DFT results

| formula | space group | functional | color coordinate L* | CIE 1976 a* coordinate | CIELAB yellow-blue coordinate b* | C*ab |
|---|---|---|---|---|---|---|
| tetragonal In6Pd | P4/mmm | r²SCAN | 94 | 0.00 | 1 | 1 |
| monoclinic La4PSiTe2 | P2/m | r²SCAN+rVV10 | 61 | -3 | -6 | 6 |
| monoclinic CaMg3Sn2 | C2/m | r²SCAN | 81 | 0.00 | -3 | 3 |
| orthorhombic Ba3Pt3Zn8 | Immm | r²SCAN | 78 | 2 | 10 | 10 |
| monoclinic Ag5Ga | C2/m | r²SCAN | 91 | 1 | 3 | 4 |
| monoclinic BS5Ta4 | C2/m | r²SCAN | 73 | -1 | -3 | 3 |
| Hf3ZrN2 | C2/m | r²SCAN | 73 | -1 | 3 | 3 |
| monoclinic Zn2Zr5 | C2/c | r²SCAN | 81 | 0.00 | 1 | 1 |
| ZrCoAl | Pnma | r²SCAN | 80 | 1 | 3 | 3 |
| monoclinic Ba3Ge2N2 | P2_1/m | r²SCAN+rVV10 | 64 | -1 | 3 | 3 |
| tetragonal Al3Cu4GaY2 | P-4m2 | r²SCAN | 73 | 20 | 5 | 21 |
| rhombohedral Cu2Ge2Ni3 | R-3m | r²SCAN | 77 | -4 | 6 | 7 |